Calculated properties

## monoclinic LaRhSb2 [C2/m], neutral point defect V_{La}, 32-atom simulation cell, with respect to the elemental phases
TM results
remark: doubtful: it includes the strain energy of another functional's geometry
formation enthalpy: 4.23 eV

## hexagonal Au2Zn3Sn2 [P63/mmc], neutral point defect Au_{Zn} (11-fold site), 42-atom simulation cell, with respect to the elemental phases
SevenNet-l3i5 (machine-learned potential) results
formation enthalpy: -0.34 eV

## Ti5Cu3Al2 [P3m1], neutral Al-on-Ti antisite (site 4 of 5), 40-atom cell, from the pure elements
DFT-HSE06 results
remark: doubtful: it includes the strain energy of another functional's geometry
formation enthalpy: -1.05 eV

## hexagonal MgZr6Sn [P-6m2], neutral point defect V_{Zr} (site 1 of 2), 24-atom simulation cell, with respect to the elemental phases
DFT-HSE06 results
remark: doubtful: it includes the strain energy of another functional's geometry
formation enthalpy: 2.40 eV

## monoclinic Sn7Si5 [Pm], neutral point defect Sn_{Si} (site 4 of 5), Si-rich environment, 24 atoms per supercell
optB86b-vdW results
remark: doubtful: it includes the strain energy of another functional's geometry
formation enthalpy: -0.32 eV

## Sc4IrAl3 [Pmmm], neutral Sc-on-Al antisite (next to 6 Al and 8 Sc), 32-atom cell, from the pure elements
DFT-r2SCAN results
formation enthalpy: 1.44 eV

## monoclinic Al2Te2ClBr [Cm], neutral point defect Br_{i}, 36-atom simulation cell, with respect to the elemental phases
HSE06+D3(BJ) results
remark: doubtful: it includes the strain energy of another functional's geometry
formation enthalpy: 0.42 eV

## tetragonal Ti5InGa2 [I4/mcm], neutral point defect V_{In}, 32-atom simulation cell, with respect to the elemental phases
DFT-r2SCAN results
formation enthalpy: 2.68 eV

## rhombohedral LaFe2Si [R3m], neutral point defect V_{Fe} (site 2 of 2), 32-atom simulation cell, with respect to the elemental phases
DFT-r2SCAN results
formation enthalpy: 0.90 eV

## rhombohedral PdTe [R-3m], neutral point defect H_{i}, Te-rich environment, 28 atoms per supercell
PET-OMAD-S (machine-learned potential) results
remark: doubtful: it includes the strain energy of another functional's geometry
formation enthalpy: 0.62 eV

## tetragonal In4Sn5 [I4/mmm], neutral point defect V_{Sn} (next to 8 In and 4 Sn), In-rich environment, 27 atoms per supercell
DFT-r2SCAN results
formation enthalpy: 0.24 eV

## cubic CaYAgCu [F-43m], neutral point defect V_{Ca}, 32-atom simulation cell, with respect to the elemental phases
r²SCAN+SOC results
formation enthalpy: 2.11 eV

## hexagonal Cu7Zn2 [P-62m], neutral point defect V_{Cu} (12-fold site), Zn-rich environment, 27 atoms per supercell
PBEsol+D3(BJ) results
remark: doubtful: it includes the strain energy of another functional's geometry
formation enthalpy: 1.36 eV

## rhombohedral SnGe3 [R3m], neutral point defect Ge_{Sn} (site 1 of 2), Ge-rich environment, 32 atoms per supercell
r²SCAN+SOC results
remark: doubtful: it includes the strain energy of another functional's geometry
formation enthalpy: 0.14 eV

## orthorhombic Ga3BNP3 [Amm2], neutral point defect V_{P} (next to 2 B), 32-atom simulation cell, with respect to the elemental phases
r²SCAN+rVV10+SOC results
remark: doubtful: it includes the strain energy of another functional's geometry
formation enthalpy: 3.98 eV

## monoclinic Ca2MgRuO6 [C2/m], neutral point defect Mg_{Ru}, 40-atom simulation cell, with respect to the elemental phases
DFT-HSE06 results
remark: doubtful: it includes the strain energy of another functional's geometry
formation enthalpy: 3.84 eV

## RuRhPtAl3 [Amm2], neutral Rh-on-Pt antisite, 24-atom cell, from the pure elements
DFT-HSE06 results
remark: doubtful: it includes the strain energy of another functional's geometry
formation enthalpy: -0.34 eV

## orthorhombic Na3POS3 [Cmc21], neutral point defect P_{i}, 32-atom simulation cell, with respect to the elemental phases
DFT-r2SCAN results
formation enthalpy: 1.89 eV

## rhombohedral HfTiNi2Si2 [R3m], neutral point defect V_{Ni} (next to 3 Hf, 4 Si and 1 Ti), 24-atom simulation cell, with respect to the elemental phases
DFT-HSE06 results
remark: doubtful: it includes the strain energy of another functional's geometry
formation enthalpy: 1.94 eV

## monoclinic SnGeSb4Te8 [Pm], neutral point defect Te_{Sb} (site 2 of 4), 28-atom simulation cell, with respect to the elemental phases
MACE-MPA-0+D3(BJ) (machine-learned potential) results
formation enthalpy: 0.57 eV

## triclinic Ga7NP2As4 [P1], neutral point defect V_{Ga} (site 3 of 7), 28-atom simulation cell, with respect to the elemental phases
DFT-PBEsol results
formation enthalpy: 3.29 eV

## tetragonal Cs2TcCl4I2 [I4/mmm], neutral point defect V_{Cs}, 36-atom simulation cell, with respect to the elemental phases
DFT-r2SCAN results
formation enthalpy: 4.25 eV

## triclinic Sn3Ge3Si8 [P1], neutral point defect Sn_{i}, 42-atom simulation cell, with respect to the elemental phases
SG4 results
remark: doubtful: it includes the strain energy of another functional's geometry
formation enthalpy: 2.00 eV

## LiCO2 [P21/c], neutral O vacancy (site 1 of 2), 32-atom cell, from the pure elements
DFT-PBEsol results
formation enthalpy: 5.40 eV